Computed values

formula	space group	system	theory	remark	result
hydroxylated (101) face of α-cristobalite (SiO₂) bearing 4.9 Q³ silanols per nm²	-	etch step (*O)3ZrF + HF(g) → (*O)2ZrF2···*OH (HF adding across the Zr-O back bond; Zr in place of the reacting Si atom), simulation cell of 1.63 nm²	HSE06-D3(BJ)//r2SCAN+rVV10 with a CCSD(T) cluster correction	not checked against measurements; a lower adsorbed state, with the proton already passed, may exist	pre-reaction adsorption energy (negative = favorable) -0.82 eV
isolated neutral Zr–Pd diatomic system	-	lowest potential curve found, separated-atom asymptote set to zero	scalar-relativistic LDA	not checked against measurements	energy relative to the separated atoms at R = 1.3 Å 41.06 eV; energy relative to the separated atoms at R = 1.4 Å 23.43 eV; energy relative to the separated atoms at R = 1.5 Å 12.32 eV; energy relative to the separated atoms at R = 1.6 Å 5.363 eV; energy relative to the separated atoms at R = 1.8 Å -1.572 eV; energy relative to the separated atoms at R = 2 Å -3.998 eV
Ca₂InN	Cmcm	r²SCAN geometry, a < c < b setting	r2SCAN with spin–orbit coupling + Boltzmann transport with a constant relaxation time	the same calculation in r2SCAN missed its lab check on Hall coefficients for a constant mean free path; so anisotropic that a polycrystal's value can lie far from the mean; numerically unsure, as it hardly conducts in one direction	ordinary Hall coefficient for B ∥ a and ωcτ ≪ 1 at 295 K (RH < 0 for electrons) 9.11 ×10⁻¹⁰ m³/C; ordinary RH at 295 K (H ∥ b, low-field limit, negative if electron-like) 7.67 ×10⁻¹⁰ m³/C; normal Hall coefficient at 295 K in a weak magnetic field parallel to c (negative for n-type conduction) -0.161 ×10⁻¹⁰ m³/C; ordinary RH at 295 K (low-field limit, directional average, negative if electron-like) 5.54 ×10⁻¹⁰ m³/C
otherwise H-passivated Si(001)-(2×1) surface	-	band of the Si-C stretch of CH3 bonded to Si (mixed with the wag of SiH2 bonded to C and Ge; one mode per cell) at the reacting site after the step SiH3CH3(g) → SiH2CH3* + H* (at the two atoms of one dimer (bare Ge and bare Ge)), in-plane cell area of 2.4 nm²	DFT (PBEsol)	not checked against measurements; the product may have lower forms	surface-normal component of the infrared intensity per cell 11 km/mol
monoclinic HfO₂	P2₁/c	H interstitial defect neighboring a F atom occupying an O lattice site, on O bonded to 4 Hf at 2.20 Å on average, magnetization 1 μB per cell at charge -1 and 0 μB per cell at charge -2, not the lowest-energy form at charge -1	DD-r2SCAN	it has rearranged away from the named sites; one charge is never the lowest (negative U)	E(1-/2-) - E_VBM 5.78 eV; E_CBM - E(1-/2-) 0.80 eV
Al₂O₃/4H-SiC(0001) interface	-	mean line of the regular Si atoms inside the 4H-SiC in a stack	HSE06 ΔSCF	one small model of the interface	Si 2p XPS peak position in binding energy (4H-SiC VBM at zero, calibrated to one measured peak) 99.23 eV
the first transition state in the aqueous cleavage of the Si-O bond of Si(OSiH3)3-OH (a cluster model of SiO2) by acetic acid	-	3 further explicit waters, etchant at 1 mol/L, associative path; at this point: Si-O forms and H transfer	B3LYP-D4/C-PCM	-	Si(central)–O(leaving) bond length 1.695 Å; magnitude of the unstable-mode frequency 285 cm^-1; length of the partially formed Si-O bond 2.038 Å; angle between the incoming and leaving groups at the reaction center 84 degrees
bilayer of α-In2Se3 (fourfold side up) on α-In2Se3 (fourfold side down) in AbBcA AcBbA stacking	-	out-of-plane pressure of 2 GPa, stacking labeled bottom to top, anions in uppercase	optB86b-vdW	not checked against measurements; a layer's own planes slip at some shifts, so it may keep its form only by symmetry; sensitive to the choice of valence shells	energy (enthalpy) relative to AbBcA BaCcB stacking 258.04 meV per unit cell; interlayer spacing d (between the facing atomic planes) 3.465 Å
one Xe atom on free-standing graphene with a six-atom hole (one ring) whose 6 rim atoms each carry one H	-	-	rev-vdW-DF2 on r2SCAN+rVV10 geometries	r2SCAN+rVV10 missed its lab check on the few such cases measured; partly strain, at r2SCAN+rVV10's lattice constant	energy at the translocation transition state relative to the isolated gas species and membrane 3.88 eV; permeation barrier from the physisorbed state 4.06 eV
trisilylamine adsorbed on Ir(111), with a quarter layer of O in fcc hollows (2×2)	-	adsorbed as the whole molecule, 0.98 per square nanometre	r2SCAN+rVV10	not checked against measurements; at best metastable, as a reacted form is lower in r2SCAN+rVV10	adsorption energy E_ads (negative = exothermic) -0.83 eV
amorphous Si4O5N2	-	one NO molecule, at one cell's bottleneck, in a ring of 7 Si, 3 N and 4 O atoms, centred 2.13 Å from the nearest atom of the undisturbed glass, closest contact N to O 2.39 Å, at the transition state	r2SCAN+rVV10	a learned potential made the glass; the search can miss sites where the gas takes an electron or reacts	q_Bader(molecule) -0.12 e; integrated spin density on the molecule divided by the free-molecule value 0.94; molecular bond length d 1.173 Å; displacement of the most displaced atom of the amorphous host 0.39 Å; glass-network distortion energy ΔE_dist 0.64 eV
surface reaction Ni(CH₂CHCH₂)₂(ads) + H(ads) → Ni(CH₂CHCH₂)(ads) + CH₃CHCH₂(ads) on Al/Ni-terminated NiAl(110)	-	-	rev-vdW-DF2	this method puts whole depositions too far uphill	ΔE of reaction with adsorbates at infinite separation -0.62 eV
isolated neutral P–Sn diatomic system	-	sign convention: + for a positive Sn end, state: lowest found	scalar-relativistic r2SCAN	-	dipole moment at a separation of 0.6 Å -0.01 D; dipole moment at a separation of 0.7 Å 0.90 D; dipole moment at a separation of 0.8 Å 1.56 D; dipole moment at a separation of 0.9 Å 1.16 D; dipole moment at a separation of 1 Å 0.80 D; dipole moment at a separation of 1.1 Å 0.59 D
non-crystalline InGaZnO₄	-	O atom (bonded to 1 In, 1 Ga and 1 Zn; 1.58 Å from the defect) at interstitial H (charge -1; as a hydroxyl; nearest metals Zn at 2.2 Å, Ga at 2.2 Å, Ga at 2.6 Å, Zn at 2.8 Å and In at 3.1 Å)	r2SCAN meta-GGA	not checked against measurements; a learned potential made the glass; metals trap two of the electrons, and in HSE06 such forms are almost never as stable as charge +1; includes a lasting rearrangement of the glass; without the cell's charged background, about 0.2 eV higher per unit of positive charge; with the core hole its sign may differ	O 1s binding energy shift in the initial-state approximation, relative to the O mean in the pristine film 0.22 eV; defect-induced initial-state shift in the O 1s binding energy of the same atom -0.06 eV
Si–C bond cleavage by aqueous HF₂⁻ in the low-k organosilicate cluster model SiF₃-CH₃	-	explicit solvation by 2 further H2O, 1 mol dm⁻³ etchant, by an associative mechanism	ωB97M-V/SMD//B3LYP-D4	this method missed its lab check	ΔE_elec of the product complex vs. separated reactants -180.5 kJ/mol
splitting of CHNH₂* into co-products NH₂* and CH* on the (111) face of platinum	-	-	rev-vdW-DF2	not checked against measurements	ΔE of reaction with adsorbates at infinite separation -0.07 eV
Al(N(CH₃)₂)Br₂* → Al(N(CH₃)₂)Br* + Br* on the Al-terminated Al₃Ti(110) surface	-	-	RPBE//rev-vdW-DF2	this method puts whole depositions too far uphill	ΔE of reaction with adsorbates at infinite separation -0.01 eV
Pd5Ga3	Pbam	r2SCAN structure, axes c < a < b	DFT (PBEsol)	-	a-axis ρ₀λ figure of merit in the constant-mean-free-path approximation 19.4 ×10⁻¹⁶ Ω m²; ρ₀λ product along b (constant mean free path approximation) 20.3 ×10⁻¹⁶ Ω m²; ρ₀λ product along c (constant mean free path approximation) 15.0 ×10⁻¹⁶ Ω m²; ρλ (constant λ, from direction-averaged σ) 17.9 ×10⁻¹⁶ Ω m²
W	-	vacancy-mediated Ag diffusion on the W sublattice, path: the lowest for long-range travel	DFT (PBEsol)	it may have changed its form; this method missed its lab check	migration energy at +2% biaxial strain in the (110) plane for the most favorable orientation 1.670 eV
gas-phase reaction PhMe → cyclo[CCHCHCHCHCH] + CH3	-	-	PBE0-D3(BJ)	not checked against measurements	enthalpy of reaction at 298 K 425.0 kJ/mol; reaction entropy change, ΔSr, at 298 K and 1 bar 155 J/(mol K)
aqueous-phase [ReO₃(HO₂)(H₂O₂)(H₂O)]	-	octahedral, singlet, ligand bound by 1 O and 1 OH, protonated at O ×2 and coordinated O; ligand, in any protonation state: peroxide	B3LYP-D4/C-PCM with 12 explicit outer waters	-	average Re–O(ligand) bond length 2.026 Å; mean bond length from Re to the ligand's OH 2.419 Å; mean Re=O distance 1.722 Å; average Re–Ow bond distance 2.170 Å; nHB donated to outer-shell waters 4; number of H-bonds accepted from outer-shell waters 4
F_Si in Mo₃Si(110) (Si-terminated, top-plane site)	-	F shifts off the site during geometry optimization	BEEF-vdW on rescaled rev-vdW-DF2 geometries	the same calculation in rev-vdW-DF2 missed its lab check on pure metals	formation energy of substitutional F on the Si site relative to HF(g) − 1/2 H₂(g) and Si(s) 1.19 eV; ΔE_seg (this site minus the equivalent site at 3.2 Å depth) -3.77 eV
SiF/Rh(211) adsorption system	-	-	r2SCAN+rVV10//rev-vdW-DF2	the same calculation in rev-vdW-DF2 missed its lab check; the slab's lower magnetic state isn't used	formation energy relative to HF(g), SiH₄(g) and H₂(g) -4.23 eV
an isolated pair of neutral P and Xe atoms	-	lowest electronic state found, head-on collision, by centre-of-mass energy	scalar-relativistic ωB97M-V	not checked against measurements	r_min at 1000 eV 0.576 Å; r_min at 3000 eV 0.3857 Å
Pd_6 cluster on uncovered β-Mo₂N(001)	-	lowest-energy isomer identified, without surface reaction	r2SCAN+rVV10	this method missed its lab check; the slab's magnetism may be an artefact; this method wrongly makes the bulk metal magnetic	excess energy per atom relative to the bulk metal 0.09 eV
gaseous Zr(OEt)2⁺	-	doublet, cation of: diethoxozirconium	ωB97X-D3(BJ)	-	zero-point vibrational energy 3.860 eV
amorphous multicomponent oxide with In, Ga and Zn cations in a mole ratio of 2:1:1	-	O atom (neighbours In at 2.17 Å (which has 5 O), In at 2.22 Å (6 O), In at 2.27 Å (6 O), In at 2.28 Å (6 O); 4.55 Å from the defect) at an O vacancy holding one H (charge 0; as H on metal; the missing O was bonded to 1 In, 1 Ga and 1 Zn; nearest metals Zn at 2.0 Å, Ga at 2.2 Å, In at 2.2 Å, Ga at 3.0 Å and Zn at 3.5 Å)	LAK on r2SCAN geometries	a learned potential made the glass; the structure isn't a minimum in HSE06; it may ionize in a larger cell; this form is never the stable one in HSE06	local s spin magnetization inside the PAW sphere 0.003 electrons; atomic p spin population (PAW sphere) 0.033 electrons
the (221)[1-10] symmetric tilt grain boundary in C11b WSi2	-	-	DFT (PBEsol)	not checked against measurements	W_sep (work of separation) 3.64 J m⁻²
Ru(CH₃)(a) → Ru(a) + CH₃(a) on the (0001) face of ruthenium	-	-	rev-vdW-DF2	-	length of the breaking Ru-C bond in the transition state 2.67 Å; magnitude of the imaginary frequency at the transition state in the rigid-slab approximation 147 cm^-1; net QTAIM charge on the adsorbate in the transition state -0.25 e; zero-point energy contribution to the forward activation barrier -0.03 eV
GaP model cluster Ga(OH)₂(H₂O)-PH₂ at the second transition state of its gallium–phosphorus bond scission by HF in aqueous medium	-	6 further explicit waters, etchant at 1 mol/L, a path on which the metal first binds the new group; at this point: 2 H transfers	ωB97M-V/SMD//B3LYP-D4	-	Wiberg bond index (WBI) for the Ga-P bond to the departing group 0.79; intrinsic atomic orbital (IAO) charge on the Ga center 1.20 e; leaving P atom charge (IAO) 0.04 e
Si3Ge (P-4m2) with In on 12.5% of the Ge sites (1.5×10²¹ cm⁻³)	-	ordered alloy, periodic array of neutral dopants, at the undoped r2SCAN lattice, no spin-orbit coupling	LAK on r2SCAN geometries	the same calculation in HSE06 missed its lab check	optical effective mass along c of the undoped host in the rigid-band approximation at the same hole concentration 0.390 m₀; rigid-band in-plane (⊥ c) optical effective mass of the undoped host at the same hole density 0.388 m₀
a single Co adatom on Cu(100) with Mn in a quarter of its top layer	-	-	r2SCAN+rVV10	this method missed its lab check on metal adatoms; the added element's arrangement is assumed	adatom adsorption energy E_ads (gas-phase atom as zero, negative if bound) -3.431 eV